{"compound": "MgSn2GeO4", "system": "sheet", "method": "DFT-PBEsol", "remark": "doubtful: the cell and its end members may not have kept one structure", "energy of mixing from MgSn3O4 and MgGe3O4 as such sheets [meV/atom]": 4.080}